Simulation summary

| Compound | Case | Theory | Remark | Result |
|---|---|---|---|---|
| gaseous LaCp2(SiH3) | name: bis(cyclopentadienyl)(silyl)lanthanum | G0W0@ωB97X-D3(BJ)//ωB97X-D3(BJ) | not checked against measurements | BE of occupied level 7 (levels counted from the highest, degeneracies grouped) 13.3 eV; BE of occupied level 8 (levels counted from the highest, degeneracies grouped) 13.6 eV; BE of occupied level 9 (levels counted from the highest, degeneracies grouped) 15.9 eV; BE of occupied level 10 (levels counted from the highest, degeneracies grouped) 17.4 eV; BE of occupied level 11 (levels counted from the highest, degeneracies grouped) 17.9 eV; BE of occupied level 12 (levels counted from the highest, degeneracies grouped) 22.3 eV |
| MgZnO2 (Pmc21) with Cl replacing 3.12% of the O atoms, i.e. 1.3×10²¹ Cl atoms per cm³ | ordered alloy, periodic array of neutral dopants, site beside 2 Mg and 2 Zn, at the undoped r2SCAN lattice, site symmetry m, no spin-orbit coupling | TASK on r2SCAN geometries | not checked against measurements; another form is close in energy, and other methods may prefer it | Fermi velocity relative to that of the undoped band, corrected for supercell zone folding 0.99; unfolded spectral weight at the Fermi wave vector k_F 97 %; Cl character of the band at the Fermi surface 1.6 %; host band weight on the substitution site before doping (at the Fermi surface) 2.1 % |
| aqueous [Mo(C2O4)(OH)2(H2O)2] | octahedral, triplet, ligand bound by 2 carboxyl O; ligand, in any protonation state: oxalate | ωB97M-V/SMD//B3LYP-D4 with 12 explicit outer waters | - | combined IAO charge of all outer-sphere H2O molecules 0.13 e |
| α-cristobalite SiO2(101) surface with 4.9 single silanol groups/nm² | reaction O-Ga(NMe2)2* + H2O → O-Ga(NMe2)(OH)* + HNMe2 (co-reactant's ligand exchange; following O-H* + Ga(NMe2)3 → O-Ga(NMe2)2* + HNMe2; the grafted Ga is bonded to one O and one OH of the surface), periodic cell with a 1.63 nm² cross section | HSE06-D3(BJ)//r2SCAN+rVV10 | - | energy of the slab's lowest unoccupied state relative to the vacuum level after reaction and removal of any gas-phase product -1.24 eV |
| the gas-phase silylation NbBr5 + SiH2Cl2 → Nb(SiHCl2)Br4 + HBr | - | PW6B95-D3(BJ)//ωB97X-D3(BJ) | not checked against measurements | Δ‡H at 298 K (singlet PES, referenced to separated reactants) 109.0 kJ/mol |
| the aqueous cleavage of the Si-C bond of SiF3-CH=CH2 (a cluster model of a low-k film, as made or after a plasma) by HF | 3 further explicit waters, etchant at 1 mol/L, associative path | B3LYP-D4/C-PCM | this method missed its lab check | G(top) − G(bottom) at 25 °C for the two points that set the ωB97M-V barrier 111.3 kJ/mol |
| amorphous In-Ga-Zn oxide (In:Ga:Zn = 3:1:1) | O atom (bonded to 1 In, 1 Ga and 1 Zn; 3.32 Å from the defect) at an O vacancy with one H 3.4 Å away (charge -1; as H on metal; the missing O was bonded to 2 In, 1 Ga and 1 Zn; the metals nearest to the vacant site are In at 1.9 Å, In at 1.9 Å, In at 2.5 Å, Zn at 2.5 Å and Ga at 3.3 Å) | r2SCAN meta-GGA | such values missed their lab check; a learned potential made the glass; metals trap two of the electrons, and in HSE06 such forms are almost never as stable as charge +1 | nuclear quadrupole coupling constant C_Q of ¹⁷O 5.88 MHz; quadrupolar asymmetry parameter η_Q 0.57 |
| gas-phase ligand exchange Sc(MeCp)3 + AlCl3 → Sc(MeCp)2Cl + Al(MeCp)Cl2 | - | ωB97X-D3(BJ) | - | Δ_rS(298 K, 1 bar) 30.3 J/(mol K); ΣZPE(products) − ΣZPE(reactants) 0.6 kJ/mol |
| clean AlN(10-10) surface | Cl atom (in Cl3Ti; bonded to Ti, and to Al of the surface; Cl-Ti 2.49 Å, Cl-surface Al 2.27 Å) of the adsorbed product of the step TiCl4 → TiCl3* + Cl*, adsorbed at an areal density of 1.08/nm² | r2SCAN ΔSCF on r2SCAN+rVV10 geometries | not checked against measurements; the product may have lower forms | Cl 2p3/2 XPS chemical shift referenced to the Cl atom bonded to Ti in the free TiCl4 molecule -1.10 eV; initial-state contribution to the Cl 2p3/2 core-level shift relative to Cl bonded to Ti in gas-phase TiCl4 0.04 eV; final-state relaxation contribution to the Cl 2p3/2 chemical shift from chlorine bonded to titanium in the free TiCl4 molecule -1.14 eV |
| elementary step SiH3CH3* → CH3* + SiH3* on the Ni/Si termination of NiSi(111) in the presence of 2.6 preadsorbed Si atoms/nm² | simulation cell of 1.16 nm² in the surface plane | rev-vdW-DF2 | - | d(C–Si) at the transition state for the bond being cleaved 2.29 Å; imaginary frequency of the transition state (magnitude, rigid slab) 236 cm^-1; transition-state net Bader charge of the adsorbate -0.31 e; zero-point energy correction to the forward activation energy -0.05 eV |
| carbon-doped oxide (SiCOH) with one CH3 per Si (amorphous Si22C22O33H66 model) | reaction Si-O + H2S → Si-SH + H-O of one molecule with one Si-O bond, for one representative 1.61 Å Si–O bond, attacked Si coordinated by 3 O and 1 C, leaving O by 2 Si, Si–O–Si angle 149° | r2SCAN+rVV10 | this method missed its lab check on reaction energies; the glass is a bond-switching model | ΔG_r (T = 25 °C, p_i = 1 bar for every gas) 1.54 eV; ΔG_r (T = 400 °C, p_i = 1 bar for every gas) 2.11 eV; ΔG_r (T = 900 °C, p_i = 1 bar for every gas) 2.81 eV |
| monolayer In2SeTe2 in the α-In2Se3 structure with atomic sequence Se–In–Te–In–Te from bottom to top | polar structure (tetrahedral metal below), homogeneous reversal with the lattice fixed, starting from tetrahedral metal below and octahedral above, s is the all-atom path length | r2SCAN+rVV10 | not checked against measurements; rough, as the gap is nearly or fully closed | relative energy ΔE at path coordinate s = 0.4 Å 4.3 meV per 5-atom cell; relative energy ΔE at path coordinate s = 0.81 Å 12.5 meV per 5-atom cell; relative energy ΔE at path coordinate s = 1.22 Å 18.9 meV per 5-atom cell; relative energy ΔE at path coordinate s = 1.62 Å 17.6 meV per 5-atom cell; relative energy ΔE at path coordinate s = 2.03 Å 8.5 meV per 5-atom cell; relative energy ΔE at path coordinate s = 2.44 Å -0.50 meV per 5-atom cell |